DFT (PBE) run on monoclinic Ge3O8Sn in C2/m, (001) biaxial strain, ε = +1% finished: longest distance from O to its first shell of neighbours = 2.081 Å, strain normal to the (001) plane = -1.110 %